gaseous CrO(OH), name: hydroxooxochromium
functional: ωB97X-D3(BJ)
shortest Cr–O bond length (central atom to ligand): 1.578 Å
longest Cr(center)–O(ligand) distance: 1.773 Å
θ(O–Cr–O): 142 deg

Si(111) with a monolayer of H (one on each outermost Si atom), etch step (*Si)SiH2F + HF(g) + H2O(g) → *SiH + H2O(g) + SiH2F2(g) (HF breaking the last Si-Si back bond, with H2O as the proton's relay), cell area 1.15 nm²
functional: RPBE//r2SCAN+rVV10
remark: r2SCAN+rVV10 missed its lab check on barriers
E_a (from the adsorbed state): 1.19 eV
barrier height relative to the separated reactants: 0.90 eV
reverse activation barrier with respect to the adsorbed final state: 2.10 eV

alpha-quartz SiO2, point defect Cd_Si, overall spin moment 1 μB when the defect charge is -1, 0 μB when it is -2
functional: DD-r2SCAN
remark: such values missed their lab check
photoluminescence linewidth at 0 K for recombination of a conduction-band electron with the defect in charge state -1: 0.60 eV

amorphous indium-zinc oxide (5:1 In:Zn), In atom (bonded to 6 O at 2.13 to 2.31 Å), melt-quench model no. 1, without defects
functional: LAK on r2SCAN geometries
remark: such values missed their lab check, which had only other elements; a learned potential made the glass
C_Q (e²qQ/h) of ¹¹⁵In: -23 MHz

low-density amorphous structure of InGaZnO4 at 5.53 grams per cubic centimetre, Zn atom (bonded to 4 O; 3.29 Å from the defect) at an O vacancy holding two H (charge +2; as one H on metal and a hydroxyl; the missing O was bonded to 1 In, 1 Ga and 1 Zn; nearest metals Zn at 1.9 Å, In at 2.1 Å, Ga at 2.7 Å, Zn at 3.4 Å and Zn at 3.4 Å)
functional: DFT-r2SCAN
remark: such values missed their lab check; a learned potential made the glass
C_Q(⁶⁷Zn): 28.6 MHz
quadrupolar asymmetry parameter η_Q: 0.80

clean Ru(0001), surface Ru atom (bonded to H and 9 Ru; level with the adsorbate-free surface's top heavy atom; one of 6 alike) beside the adsorbed product of the step SiH3* → SiH2* + H* (earlier: SiH4 dissociates at its bond to H), coverage = 0.99/nm2
functional: PBEsol ΔSCF on r2SCAN+rVV10 geometries
remark: its lab check passed, but had no case like this; the product may have lower forms
Ru 3d5/2 binding energy (referenced to the Fermi level, calibrated to one measured line): 279.71 eV
binding energy offset of the ruthenium 3d5/2 photoemission peak from the substrate's own peak: -0.28 eV

an adatom of H on free-standing monolayer 1T-HfSe2
functional: rev-vdW-DF2
remark: a shallow level, mostly set by the cell's size; depends on the cell's size; one charge is never the lowest in HSE06 (negative U); such values missed their lab check
(+/0) level relative to the valence band maximum: 0.36 eV
(+/0) level's depth below the conduction band minimum: 0.21 eV
ε(+1/0) − E_vac: -5.33 eV

an adatom of Pd on free-standing monolayer h-BN
functional: dielectric-dependent range-separated hybrid r2SCAN
thermodynamically stable charge state with the Fermi level at mid-gap: 0.00 e
highest stable charge state: 1 e
smallest stable q (signed): -1 e

the gas-phase dissociative ionization e⁻ + PO2(OH) → PO2 + OH⁺ + 2 e⁻
functional: CCSD(T)//ωB97X-D3(BJ)
remark: not checked against measurements
thermochemical onset at 0 K: 17.46 eV

aqueous oxidation of the Si-Si bond of SiH-Si at a corner of a ten-atom cage cut from silicon and capped with H, as on a (111) face (a cluster model of silicon) by peracetic acid, oxidation by a one-step mechanism, 1 mol dm⁻³ etchant, 3 explicit water molecules added
functional: ωB97M-V/SMD//B3LYP-D4
remark: this method missed its lab check
electronic energy change on forming the reactant complex from the isolated reactants: -31.7 kJ mol⁻¹
electronic energy of the transition state relative to the separated reactants (2 Si-O bonds form, Si-Si breaks, O-O breaks and H transfer): 70.1 kJ/mol
electronic energy of the product complex relative to the isolated reactants: -506.0 kJ mol⁻¹

NbSi2 (P6222), point defect Co_Si
functional: RPBE
μ_Co of the defect atom (local, > 0 if aligned with the cell moment): 1.12 Bohr magnetons

adsorbate-free β-Si3N4(0001), O atom (in OH; bonded to H, and to Si of the surface; donating an H bond to N) of reacted H2O (split into OH (on Si) and H (on N)), coverage = 0.67/nm2
functional: r2SCAN+rVV10
remark: the surface is metastable, as it has a lower form; other products may be lower
bond distance R(O–H): 0.98 Å
adsorbate–surface O–Si bond length: 1.60 Å
hydrogen-bond distance from the donated H to the N acceptor: 1.89 Å
height above the topmost non-hydrogen atom of the adsorbate-free surface: 1.1 Å